According to r2SCAN, interstitial O in MgO (Fm-3m) (charge 0, D3d symmetry, local vibrational mode: the only one, mainly a stretch of O-O) (remark: its lab check passed, but had no case like this) has an isotope shift of the harmonic wavenumber (¹⁸O in place of ¹⁶O at the defect's O) of -30.7 cm-1 and an isotope shift of the harmonic wavenumber (¹⁸O in place of ¹⁶O at an O 1.42 Å from the defect's O) of -30.7 cm-1. According to RPBE at r²SCAN's lattice, Sc on Si's site next to interstitial O in 4H-SiC (P63mc) (4H polytype, charge 0, Cs symmetry) has a bond length O-C (at the defect) of 1.373 Å. At the r²SCAN+rVV10 on rev-vdW-DF2 geometries level, an ordered monolayer of the phosphonic acid C6H7O3P (R-PO(OH)2 → RPO3H* + ½ H2, R = phenyl) on bare Pd(111) (3.81 molecules per nm², 2 per cell) (remark: not checked against measurements; r2SCAN+rVV10's magnetism here may be an artefact) shows a reaction energy per molecule (from the uncoated surface and the gas, negative if favourable) of -1.59 eV and a work function of the uncoated surface of 5.35 eV. According to HSE06 on r²SCAN geometries, Al-doped CdTe (F-43m, 4.5×10²⁰ cm⁻³, 3.12% of Cd sites substituted) (ordered doping with neutral centers, lattice parameters constrained to undoped r2SCAN+rVV10 values, excluding spin-orbit coupling) (remark: not checked against measurements; the sampled k-points may miss some valleys) has a Fermi level above the conduction band edge of 1.032 eV. According to rev-vdW-DF2, RuCl2(CO)3 adsorbed on Al-terminated RuAl(100) precovered with 1.9 CH3CH(CH2)CH3 per nm² (1.07 nm² cell) (remark: it may split as it lands) has a shortest bond from adsorbate Ru to surface Al of 2.80 Å, a shortest bond from adsorbate O to surface Al of 2.09 Å, a shortest bond from adsorbate Cl to surface Al of 2.32 Å, a longest Ru-C bond length within the adsorbate of 1.96 Å, a longest C-O bond length within the adsorbate of 1.20 Å and a longest Ru-Cl bond length within the adsorbate of 2.60 Å. According to r²SCAN+rVV10, layered hexagonal AlN co-doped with 16.7 cat% Mg and 16.7 cat% Ti, held flat (epitaxially strained to the (0001) plane of the wurtzite phase at -3% biaxial strain, single Al₃₂Mg₈Ti₈N₄₈ SQS) has an effective coordination number of Al of 3.2, a mean bond length of Al of 1.774 Å, an effective coordination number of Mg of 3.5, a mean bond length of Mg of 1.901 Å, an effective coordination number of Ti of 3.5 and a mean bond length of Ti of 1.845 Å. According to r2SCAN, a Ga atom (bonded to 4 O; to 5 O without the defect; 2.18 Å from the defect) at an O vacancy with one H 2.8 Å away (charge -1; as H on metal; the missing O was bonded to 2 In, 1 Ga and 1 Zn; the metals nearest to the vacant site are In at 1.5 Å, In at 2.1 Å, Zn at 2.2 Å, Ga at 2.2 Å and Ga at 3.4 Å) in a-InGaZnO (In:Ga:Zn = 3:1:2) (remark: such values missed their lab check; a learned potential made the glass; metals trap two of the electrons, and in HSE06 such forms are almost never as stable as charge +1) has a quadrupole coupling C_Q of ⁷¹Ga of 13.2 MHz and a field-gradient asymmetry η of 0.17. At the LAK ΔSCF on r²SCAN geometries level, the nearest metal to an H on metal at an O vacancy holding two H (charge +2) in indium gallium oxide (amorphous, 2 In per 1 Ga) (remark: not checked against measurements; a learned potential made the glass; without the cell's charged background, about 0.2 eV higher per unit of positive charge; some sites include a lasting rearrangement of the glass) shows a core-level Ga 2p binding-energy shift (relative to its element's mean in the defect-free film, mean over 5 sites where that is Ga) of 0.30 eV, a core-level Ga 2p binding-energy shift (relative to its element's mean in the defect-free film, lowest of 5 sites where that is Ga) of 0.01 eV and a core-level Ga 2p binding-energy shift (relative to its element's mean in the defect-free film, highest of 5 sites where that is Ga) of 0.56 eV. According to r²SCAN+rVV10, F at the coincidence interface of Ru(0001) with two sheets of graphene (area per solute 0.82 nm², commensurate at 13:16 surface cells, twist angle of 13.9°, in-plane strains of -1% and -1% in the graphene) (remark: not checked against measurements; an idealized interface, with no sites tried inside the graphene) has a segregation energy from a substitutional site in bulk Ru (negative if bound) (most stable site) of -3.42 eV. According to LAK with a full core hole on r²SCAN geometries, an O atom (neighbours Ga at 1.89 Å (which has 4 O), Zn at 1.92 Å (3 O), Zn at 2.06 Å (4 O), Zn at 2.29 Å (4 O); 2.72 Å from the defect) at an O vacancy (charge +2; the missing O was bonded to 1 Ga and 3 Zn; nearest metals Zn at 2.0 Å, Zn at 2.4 Å, Zn at 2.6 Å, Ga at 2.6 Å and Zn at 3.0 Å) in amorphous Ga-Zn oxide (Ga:Zn = 1:5) (1 eV broadening, energy scale calibrated to ZnO's measured peak) (remark: such values missed their lab check; a learned potential made the glass) has an onset of the O K-edge absorption (where the cross-section reaches 0.25 Mb) of 532.06 eV, a centroid of the O K-edge absorption (over 528 to 548 eV) of 538.26 eV, a peak energy of the O K-edge absorption (1st of 2 peaks) of 533.9 eV and a peak energy of the O K-edge absorption (2nd of 2 peaks) of 543.5 eV. According to optB88-vdW//rev-vdW-DF2, the reaction cyclo[CH2CH2CH2CH2CH2]* → cyclo[CH2CH2CH2CH2CH]* + H* on Al/Cu-terminated θ-CuAl2(101) (remark: not checked against measurements) has a reaction energy (each species adsorbed separately) of 0.23 eV. According to r²SCAN+rVV10, 2H-WSe2 (P63/mmc) with O on 2.08% of the Se sites (6.7×10²⁰ cm⁻³) (bulk layered crystal, periodic array of neutral dopants, at the undoped r2SCAN+rVV10 lattice, site symmetry 3m) (remark: not checked against measurements) has a mean nearest-neighbor distance of O of 2.078 Å, a displacement of O from the lattice site of 0.67 Å and a mean nearest-neighbor distance of the replaced atom in the undoped host of 2.533 Å. At the one-shot HSE06 on r²SCAN+rVV10 orbitals and geometries level, a free-standing (101) slab of tetragonal (P42/nmc) HfO₂ with 6 cation layers (indexed on a 3.6 × 3.6 × 5.2 Å cell, with 2 H2O taken up on each face, doped with 2 Al for Hf and 1 O vacancy per 45 Å² cell, dopants in the outermost cation layer at the face with the lower vacuum level before doping) (remark: not checked against measurements; includes the doped film's leaving its phase) shows a solution energy (taking up corundum and giving off monoclinic HfO2) of -0.031 eV per Al. At the transition-state theory on ωB97M-V//r²SCAN+rVV10 level, the reaction Ni(CO)4 → Ni(CO)3* + CO (neutral ligand's displacement) on α-cristobalite SiO₂(101) with 4.9 single Si-OH groups per nm² (cell cross-section 1.63 nm² parallel to the surface) (remark: not checked against measurements) shows a log10 of the rate of crossing the barrier in s⁻¹ (from the gas at 1 Torr, per free site, 100 °C) of -4.6, a log10 of the rate of crossing the barrier in s⁻¹ (from the gas at 1 Torr, per free site, 200 °C) of -3.0, a log10 of the rate of crossing the barrier in s⁻¹ (from the gas at 1 Torr, per free site, 300 °C) of -2.0, a log10 of the rate of crossing the barrier in s⁻¹ (from the gas at 1 Torr, per free site, 400 °C) of -1.3, a log10 of the rate constant of crossing the barrier in s⁻¹ (from the adsorbed state, 100 °C) of 1.1 and a log10 of the rate constant of crossing the barrier in s⁻¹ (from the adsorbed state, 200 °C) of 3.8. According to r²SCAN ΔSCF on r²SCAN+rVV10 geometries, a C atom (bonded to N and 2 C; one of 2 alike) of intact adsorbed benzotriazole on (111)-oriented CoSi₂ with a bare surface ending in the atomic planes Si, Co, Si (θ = 0.91 nm⁻²) (remark: its lab check passed, but had no case like this) has a core-level C 1s binding energy (from the Fermi level, calibrated to one measured line) of 286.08 eV. According to RPBE//rev-vdW-DF2, the reaction Ni(iPr-amd)2* → Ni(CH3CH(CH3)NC(CH3)NC(CH3)CH3)(iPr-amd)* + H* on Al-terminated Ni2Al3(10-11) (iPr-amd: N,N'-diisopropylacetamidinate) (remark: the barrier may be far too high, as the path may not begin at the reactant's lowest pose) has an activation barrier from the adsorbed reactant of 1.53 eV and an energy of the transition state relative to the gas-phase reactant of -0.55 eV.